Calculated properties

rMGGAC gives Al2CTe (I-42d, no. 122) an electron effective mass of 0.30 m_e.
HSE06 gives Ac4SeS3Te2 (Cm) (remark: doubtful) an electron effective mass of 0.45 m_e.